crystal & case & theory & remark & equilibrium charge state for E$_{F}$ = E$_{VBM}$ of 4H-SiC [e] & stable charge state at the CBM of 4H-SiC [e] \\
\hline
an O vacancy with added 2 H near the interface of SiO2 on the polar faces of 4H-SiC & 3.1 Å into the amorphous SiO2 from interface 1, the Si face, (0001), of 4H-SiC against SiO2 & HSE06 & one site in one model; shallow levels aren't counted; its depth differs with its charge & 2 & 0.00 \\